DFT results

| Compound | Space group | Method | Result |
|---|---|---|---|
| AgBiMo₂O₈ | I4̄m2, No. 119 | r²SCAN shifted to the HSE06 gap | refractive index at long wavelengths 2.15; electronic permittivity 4.62; refractive index at 589 nm 2.22; birefringence at long wavelengths 0.133; birefringence at 589 nm 0.156; Abbe number 21 |
| Ca₂LaPt₂ | P2₁/m, No. 11 | r2SCAN | colour CIELAB (L*) 73; colour CIELAB (a*) -1; colour CIELAB (b*) 12; colour CIELAB (C*) 12 |
| LaCr(PO₄)₂ | P3̄, No. 147 | r²SCAN+U | mean spins with what they induce (Cr) 3 μB |
| YRuAl | Pnma, No. 62 | r2SCAN | colour CIELAB (L*) 84; colour CIELAB (a*) -1; colour CIELAB (b*) 4; colour CIELAB (C*) 4 |
| GdCuO₃ | R3̄c, No. 167 | r2SCAN | gap slope with pressure 0.8 meV/GPa; calculated gap slope with log volume -0.15 eV; calculated least direct gap slope with log volume -0.48 eV; log moment slope with log volume 0.07; hydrostatic bulk modulus 188 GPa |
| Ca3Ag2 | Immm | r2SCAN | nearest neighbours (Ag–Ag) 2.76 Å; nearest neighbours (Ca–Ag) 3.07 Å |
| ScFeCo₂C | P4/mmm, No. 123 | r2SCAN | field gradient Vzz (Co) -3.50 ×10²¹ V/m²; field gradient's asymmetry (Co) 0.55; quadrupole coupling size (Co) 35.5 MHz; highest NQR line (Co) 7.37 MHz; field gradient Vzz (C) 0.04 ×10²¹ V/m²; field gradient's asymmetry (C) 0.00 |
| Ca3P | P21/m | r²SCAN+rVV10 | bulk modulus 27 GPa |
| MnRu₄Al₃ | Pmmm, No. 47 | r2SCAN | magnetisation 0.29 T; spin polarisation at Fermi level 23 % |
| Cs₆Ho₂₁S₃₄Cl | C2/m, No. 12 | r²SCAN+rVV10 | electron density of states mass 1.4 m_e; effective density of conduction states at 300 K 4.4e+19 per cm³; distance to the next conduction band 0.03 eV; hole mass 2.7 m_e; hole density of states mass 3.8 m_e; effective density of valence states at 300 K 1.8e+20 per cm³ |
| Nb₃Sb₃O₁₃ | Cm, No. 8 | r2SCAN | hydrostatic bulk modulus 98.2 GPa |
| CaPdAgIn | F-43m | r2SCAN | absorption of a small sphere in water (400 to 700 nm) 41 μm²/μm³; absorption of a small sphere in water (700 to 1350 nm) 3.0 μm²/μm³ |